First-principles data

According to DFT-r2SCAN, GaTi4Si (P4/mcc) has a reflectance at 450 nm of 51 %, a reflectance at 550 nm of 53 %, a reflectance at 633 nm of 54 % and a reflectance at 650 nm of 53 %.

According to DFT-r2SCAN, Sn3IrLa4 (Pmm2) has a reflectance at 450 nm of 45 %, a reflectance at 550 nm of 44 %, a reflectance at 633 nm of 46 % and a reflectance at 650 nm of 46 %.

According to DFT-r2SCAN, MgIr8 (I4/mmm) has a reflectance at 450 nm of 67 %, a reflectance at 550 nm of 70 %, a reflectance at 633 nm of 72 % and a reflectance at 650 nm of 72 %.

According to DFT-r2SCAN, RuFeVTi (P4mm) has a reflectance at 450 nm of 57 %, a reflectance at 550 nm of 56 %, a reflectance at 633 nm of 56 % and a reflectance at 650 nm of 56 %.

At the DFT-r2SCAN level, GaV2Nb (P4/mmm) shows a reflectance at 450 nm of 54 %, a reflectance at 550 nm of 58 %, a reflectance at 633 nm of 56 % and a reflectance at 650 nm of 56 %.

According to DFT-r2SCAN, BiGaAg2 (R-3m) has a reflectance at 450 nm of 57 %, a reflectance at 550 nm of 67 %, a reflectance at 633 nm of 71 % and a reflectance at 650 nm of 73 %.

According to DFT-r2SCAN, V3ZrC (Pnma) has a reflectance at 450 nm of 52 %, a reflectance at 550 nm of 53 %, a reflectance at 633 nm of 54 % and a reflectance at 650 nm of 55 %.

According to DFT-r2SCAN, SnBi2Ag3Se6 (C2/m) has a reflectance at 450 nm of 58 %, a reflectance at 550 nm of 54 %, a reflectance at 633 nm of 48 % and a reflectance at 650 nm of 47 %.

At the DFT-r2SCAN level, NbHfB3 (Cmcm) shows a reflectance at 450 nm of 49 %, a reflectance at 550 nm of 52 %, a reflectance at 633 nm of 52 % and a reflectance at 650 nm of 52 %.

According to DFT-r2SCAN, PtRh2Ru (P4/mmm) has a reflectance at 450 nm of 76 %, a reflectance at 550 nm of 79 %, a reflectance at 633 nm of 80 % and a reflectance at 650 nm of 81 %.

At the DFT-r2SCAN level, Ir5La (P6/mmm) shows a reflectance at 450 nm of 59 %, a reflectance at 550 nm of 65 %, a reflectance at 633 nm of 69 % and a reflectance at 650 nm of 70 %.

At the DFT-r2SCAN level, GaCu3Ba4 (Pmm2) shows a reflectance at 450 nm of 40 %, a reflectance at 550 nm of 55 %, a reflectance at 633 nm of 58 % and a reflectance at 650 nm of 58 %.

At the DFT-r2SCAN level, InRu4Y5 (P4/mmm) shows a reflectance at 450 nm of 41 %, a reflectance at 550 nm of 44 %, a reflectance at 633 nm of 51 % and a reflectance at 650 nm of 52 %.

At the DFT-r2SCAN level, Cu2PdMgSc4 (R-3m) shows a reflectance at 450 nm of 41 %, a reflectance at 550 nm of 47 %, a reflectance at 633 nm of 49 % and a reflectance at 650 nm of 49 %.

According to DFT-r2SCAN, Au2Pd3Sc (Cmmm) has a reflectance at 450 nm of 51 %, a reflectance at 550 nm of 52 %, a reflectance at 633 nm of 51 % and a reflectance at 650 nm of 51 %.

According to DFT-r2SCAN, Ir2W (Cmcm) has a reflectance at 450 nm of 62 %, a reflectance at 550 nm of 60 %, a reflectance at 633 nm of 61 % and a reflectance at 650 nm of 62 %.

According to DFT-r2SCAN, ZnCu3Si (R-3m) has a reflectance at 450 nm of 63 %, a reflectance at 550 nm of 67 %, a reflectance at 633 nm of 74 % and a reflectance at 650 nm of 75 %.

According to DFT-r2SCAN, Ga3PdNi2 (P4/mmm) has a reflectance at 450 nm of 44 %, a reflectance at 550 nm of 44 %, a reflectance at 633 nm of 39 % and a reflectance at 650 nm of 39 %.

At the DFT-r2SCAN level, RhPd2Ga3 (P4/mmm) shows a reflectance at 450 nm of 40 %, a reflectance at 550 nm of 48 %, a reflectance at 633 nm of 58 % and a reflectance at 650 nm of 59 %.

At the DFT-r2SCAN level, Ga3ZnHf2 (Cmmm) shows a reflectance at 450 nm of 52 %, a reflectance at 550 nm of 51 %, a reflectance at 633 nm of 52 % and a reflectance at 650 nm of 52 %.

At the DFT-r2SCAN level, BiSnNb6 (Pm-3) shows a reflectance at 450 nm of 54 %, a reflectance at 550 nm of 56 %, a reflectance at 633 nm of 57 % and a reflectance at 650 nm of 58 %.

At the DFT-r2SCAN level, Ni12GeSi3 (P4/mmm) shows a reflectance at 450 nm of 60 %, a reflectance at 550 nm of 69 %, a reflectance at 633 nm of 70 % and a reflectance at 650 nm of 70 %.

According to DFT-r2SCAN, AlZnZr4N2 (P-6m2) has a reflectance at 450 nm of 53 %, a reflectance at 550 nm of 50 %, a reflectance at 633 nm of 49 % and a reflectance at 650 nm of 50 %.

According to r²SCAN+rVV10, InCaSe2 (P4/mmm) has a reflectance at 450 nm of 35 %, a reflectance at 550 nm of 22 %, a reflectance at 633 nm of 12 % and a reflectance at 650 nm of 11 %.